Computed values

Within ωB97M-V//ωB97X-D3(BJ), the gas-phase dissociation GaCl2(Me-amd)⁻ (rearranged) → GaCl(Me-amd)⁻ + Cl (Me-amd: N,N'-dimethylacetamidinato) (remark: not checked against measurements) is found to have an energy of dissociation at 0 K of 3.02 eV.

Within r2SCAN, Mo segregated at the Σ5 (310)[001] symmetric tilt grain boundary in fcc Rh (one impurity atom per 0.91 nm²) (remark: this method missed its lab check) is found to have a minimum segregation energy over all sites, relative to a substitutional site in bulk Rh (negative if bound) of -0.21 eV.

the aqueous ligand substitution [SiO(OH)3]⁻ + C2H6O2 → [SiO(C2H5O2)(OH)2]⁻ + H2O (ligand, in any protonation state: ethylene glycol) was studied in DLPNO-CCSD(T)/CBS//B3LYP-D4 plus ωB97M-V/SMD solvation with no outer waters (remark: not checked against measurements, and ωB97M-V/SMD's mean absolute error on binding constants is 8.1 log units), where its log Keq at 25 °C equals 0.1.

the first intermediate in the aqueous cleavage of the Si-O bond of Si(NH2)2(OH)-OSiH3 (a cluster model of silicon oxynitride) by H3PO4 (3 further explicit waters, etchant at 1 mol/L, associative path; at this point: adduct) was studied in B3LYP-D4/C-PCM, where its Si-O bond distance (bond to the leaving group) equals 1.660 Å.

An N atom (bonded to 2 H and C, and to W of the surface) of intact adsorbed aniline on adsorbate-free W (110) facet (surface coverage 0.88 nm⁻²) was studied in r²SCAN+rVV10, where its shortest N–H bond length equals 1.01 Å, its maximum N–H bond length equals 1.02 Å, its d(N–C) equals 1.45 Å, its N(adsorbate)-W(surface) bond distance equals 2.28 Å and its height above the topmost non-hydrogen atom of the adsorbate-free surface equals 2.3 Å.

Within r2SCAN, an H atom (neighbours Zn at 1.64 Å (which has 3 O), In at 1.85 Å (5 O); nearest O at 2.36 and 2.66 Å) at an O vacancy holding one H (charge -1; as H on metal; the missing O was bonded to 2 In and 2 Zn; nearest metals Ga at 1.6 Å, In at 1.6 Å, Zn at 2.1 Å, Ga at 3.2 Å and Zn at 3.4 Å) in amorphous oxide with a metal composition of In:Ga:Zn = 3:1:1 (remark: such values missed their lab check, which had only other elements; a learned potential made the glass; it may ionize in a larger cell; metals trap two of the electrons, and in HSE06 such forms are almost never as stable as charge +1) is found to have a C_Q(²H) of 0.089 MHz and a ηQ of 0.03.

An O atom (neighbours Ga at 1.90 Å (which has 4 O), Zn at 1.96 Å (3 O), Zn at 2.03 Å (5 O), Zn at 2.07 Å (3 O); 2.93 Å from the defect) at an O vacancy (charge 0; the missing O was bonded to 1 Ga and 3 Zn; nearest metals Ga at 1.6 Å, Zn at 1.6 Å, Zn at 1.9 Å, Zn at 2.5 Å and Zn at 3.3 Å) in amorphous oxide with a metal composition of In:Ga:Zn = 1:3:6 (broadening = 1 eV, energy calibrated to expt. ZnO peak) was studied in r²SCAN with half a core hole (remark: not checked against measurements; a learned potential made the glass), where its O K-edge XAS peak cross-section (1st of 2 peaks) equals 1.21 Mb and its peak absorption cross section at the oxygen K edge (2nd peak out of 2) equals 0.66 Mb.

An ordered monolayer of the thiol C11H25NS (R-SH → RS* + H*, R = 11-aminoundecyl, H* on a surface anion) on clean α-Al2O3(0001) surface was studied in rev-vdW-DF2 (remark: not checked against measurements; a small difference, which magnifies errors), where its reaction energy per additional molecule as coverage goes from 2.56 to 3.41 nm⁻² (negative if favourable) equals -2.3 eV and its reaction energy per additional molecule as coverage goes from 3.41 to 5.11 nm⁻² (negative if favourable) equals -2.3 eV.

L21 Cu2ScAl (r2SCAN-relaxed structure) was studied in LAK, where its average carrier speed at the Fermi level equals 6.69 ×10⁵ m/s.

Within r2SCAN, FeSi-type PtAl (remark: not checked against measurements) is found to have a squared Drude plasma energy of 8.10 eV².

Within r²SCAN+rVV10, hydroxylated m-HfO2 (-111) surface, terminal OH density 2.3 nm⁻² and bridging OH density 2.3 nm⁻², following replacement of 0.8 OH nm⁻² by Br (1.31 nm² surface cell) is found to have a q_Hf from Bader analysis before modification, averaged over surface Hf that will bond to 1 added Br of 2.72 e, a mean Bader charge of surface Hf bonded to 1 added Br, after modification of 2.67 e, a starting mean length of the surviving Hf–O back bonds at surface Hf to which 1 added Br will be bonded of 2.174 Å and an avg. Hf-O back bond length, modified surface, intact bonds, surface Hf with 1 added Br of 2.142 Å.

Within r²SCAN+rVV10//rev-vdW-DF2, the deposition of MoSi2(s) from MoF5(g) and 13/2 SiH2I2(g), releasing 5/4 SiF4(g), 13/4 SiI4(g) and 13/2 H2(g) (remark: this method missed its lab check, putting depositions too far uphill) is found to have an electronic reaction energy ΔEr of -7.74 eV, a ΔG_rxn (200 °C, each gas at 1 bar) of -8.72 eV, a ΔG_rxn (300 °C, each gas at 1 bar) of -8.89 eV and a ΔG_rxn (400 °C, each gas at 1 bar) of -9.07 eV.

Within HSE06, the (Al_Si–Va_C) defect complex in 4H-silicon carbide (P6_3mc) (4H polytype, charge -2, spin 1/2, on the hexagonal site of Si and the quasi-cubic site of C, about Cs symmetry, nucleus: C with 4 Si at 1.85 to 1.91 Å, 3.73 Å from the atom with the most spin, mean of 2 alike) is found to have a ¹³C hyperfine A-tensor eigenvalue closest to zero of 1.46 MHz, a principal ¹³C hyperfine coupling constant of intermediate magnitude of 2.00 MHz, a largest-magnitude principal component of the carbon-13 HFC tensor of 4.79 MHz and a core-polarization contribution to the ¹³C isotropic hyperfine coupling constant of -0.98 MHz.

Cl transfer from adsorbed cyclo[C(CH2CH3)(SiCl3)CHCHCHCH] to the Si-terminated IrSi(011) surface (indexed with b < a < c) to form adsorbed cyclo[C(CH2CH3)(SiCl2)CHCHCHCH] was studied in r²SCAN+rVV10//rev-vdW-DF2 (remark: not checked against measurements), where its reaction energy with each species adsorbed separately equals -1.98 eV.

HCl* + O* → OH* + Cl* on NiSi2 (111), Si-terminated surface was studied in optB88-vdW//rev-vdW-DF2 (remark: the same calculation in rev-vdW-DF2 missed its lab check; the path may rise further; only an estimate, as no saddle converged), where its Ea relative to separately adsorbed reactants equals 0.05 eV.

Within r²SCAN+rVV10, O substituting for N at the 180° domain wall on (10-10) in wurtzite AlN (zigzag inversion domain boundary (IDB*), charge state q = +1, one defect per 93 Å² of wall) is found to have a d_min(O) at the lowest-energy domain-wall site of 1.92 Å, a net Bader charge of O at its preferred position at the wall of -1.79 e, a shortest O bond length in the preferred domain of 1.95 Å and a q_Bader(O) in the preferred domain of -1.80 e.

Within PBEsol, Be-doped polar orthorhombic Hf0.5Zr0.5O2 (Pca2₁) with Be on 3.12% of cation sites and charge-compensating vacancies on 1.56% of O sites ((111) film, 0% biaxial strain, Zr16Hf15BeO63 SQS cell, single domain, axis 1 = long axis, axis 3 ∥ P (fluorite reference)) (remark: not checked against measurements) is found to have an e33 piezoelectric coefficient of -1.33 C/m2, an e31 piezoelectric coefficient of -1.35 C/m2, an e32 piezoelectric coefficient of -1.48 C/m2, an e15 piezoelectric coefficient of -0.20 C/m2 and an e24 piezoelectric coefficient of 0.71 C/m2.

Within PBE0-D3(BJ)//ωB97X-D3(BJ), the reaction CHCl2Br(g) + e⁻ → CHClBr⁺(g) + Cl(g) + 2e⁻ is found to have an Eth (thermochemical, 0 K) of 11.31 eV.

Within ωB97M-V/C-PCM//B3LYP-D4, the aqueous oxidation of the Si-Si bond of Si(SiH3)F2-SiH3 (a cluster model of silicon) by H2O2 with HF (3 further explicit waters, etchant at 1 mol/L, its parts already together, multistep oxidation) (remark: this method missed its lab check; in ωB97M-V/SMD it lies below a neighboring minimum, so is no barrier from that side) is found to have a first transition-state free energy with respect to infinitely separated reactants (silicon–oxygen bond formation and hydrogen transfer, 25 °C) of 44.4 kJ/mol.

The (112) surface of NbAl3 (niobium trialuminide) (I4/mmm) (axes: 3.8 × 3.8 × 8.6 Å) was studied in RPBE//rev-vdW-DF2 (remark: not checked against measurements), where its surface formation energy equals 1.5 J/m².

Within rev-vdW-DF2, the surface reaction TaI5* + H* → TaI4* + HI* on the Al-terminated Al3Ta(110) surface (remark: this method puts whole depositions too far uphill) is found to have a reaction energy with each species adsorbed separately of 0.03 eV.

Within DLPNO-CCSD(T)/CBS//B3LYP-D4 plus ωB97M-V/SMD solvation, the breaking of the silicon–silicon bond in SiH(SiH3)2-SiH3 (a molecular model of silicon) by HF together with HCl in water (direct mechanism with no adduct intermediate, 3 additional explicit waters, preformed etchant complex at 1 mol/L) (remark: this method missed its lab check; the change with temperature is unreliable) is found to have a base-10 logarithm of the per-bond Eyring rate in s⁻¹ at 80 °C and a pre-associated etchant concentration of 1 mol L⁻¹ of -8.8.

the transition state of the gas-phase ligand exchange PtCl2(CO)2 + BH3 → PtHCl(CO)2 + BH2Cl (singlet path) was studied in ωB97X-D3(BJ), where its distance between the Pt and Cl atoms of the bond being broken equals 2.44 Å, its order of the breaking platinum-chlorine bond from Mayer analysis equals 0.48, its distance between the B and H atoms of the bond being broken equals 1.27 Å, its order of the breaking boron-hydrogen bond from Mayer analysis equals 0.75, its r(Pt–H) for the bond being formed equals 1.99 Å and its Mayer bond order (MBO) of the Pt–H bond being formed equals 0.16.

Ti on Cu's site in θ-CuAl2 (I4/mcm) was studied in r2SCAN (remark: not checked against measurements), where its lowest eigenvalue of the elastic dipole tensor (positive for lattice expansion) equals 8.0 eV, its P2, elastic dipole tensor eigenvalue with P1 ≤ P2 ≤ P3 (positive for expansion) equals 8.0 eV and its largest eigenvalue of the defect force-dipole tensor (positive when the defect expands the lattice) equals 8.3 eV.